Simulation summary

SevenNet-l3i5 (machine-learned potential) predicts that a neutral N vacancy in HfMoN2 (P-6m2) (36-atom cell, from the pure elements) has a defect formation enthalpy ΔHf of 2.27 eV. DFT-PBE predicts that the (10-11) surface of Au4Ag (R-3m) (7.6 Å film) has an average nearest-neighbor distance ⟨dNN⟩ of 2.852 Å, a slab thickness between the outermost nuclei of 7.230 Å and a shortest interatomic distance of 2.844 Å. PET-OMat-S (machine-learned potential) predicts that Fe2Ni3 (C2/m) (remark: without LO-TO splitting) has a highest Γ-point phonon frequency of 283 cm^-1. PBE0 predicts that NaCuO2 (C2/m) has a calculated band gap of 3.17 eV. DFT-PBE gives the (100) surface of Cd4HgTe5 (Imm2) (9.4 Å film) an average nearest-neighbor distance ⟨dNN⟩ of 2.819 Å, a slab thickness between the outermost nuclei of 7.561 Å and a shortest interatomic distance of 2.808 Å. DFT-r2SCAN gives CdZn5S3O3 (P3m1) a hole effective mass mh* harmonically averaged over directions of 0.424 m_e, a Voigt–Reuss–Hill shear modulus of 28.07 GPa, a Young's modulus (Voigt–Reuss–Hill average) of 76.73 GPa, an elastic constant C11 of 138.0 GPa, an elastic constant C12 of 74.94 GPa and an elastic constant C13 of 67.44 GPa. DFT-PBE gives HfTiSi2 (Pmn21) a volume of 16.1 A^3/atom. PBE+D3(BJ) gives arsenic at the selenium position (AsSe) (site 3 of 5) in W4Se5S3 (Cm) (1 in 10) an a of 25.54 Å, a unit-cell parameter b of 3.236 Å, a c-axis length of 5.596 Å, an average distance from the dopant site to its 3 nearest neighbors of 2.549 Å and a change in average atomic volume of -0.679 %. DFT-PBE predicts that the (001) surface of Ni2AuSn (Cmcm) (8.6 Å film) (remark: doubtful: it includes the strain energy of another functional's geometry) has a surface energy of 0.90 J/m^2. HSE06@PBE gives ZnCdAl4O8 (F-43m) a calculated band gap of 4.75 eV. AM05 gives TiFeB2 (Pmn21) (remark: not the ground state) a density of states N(E) averaged over approximately EF ± 0.2 eV of 0.613 states/eV per atom, a spin polarization P close to the Fermi level of 6.54 % and a maximum local spin moment of 1.195 μB. PW91 predicts that the (11-20) surface of Al2BAs3 (P3m1) (3.8 Å film) has a calculated Eg (direct) of 1.635 eV.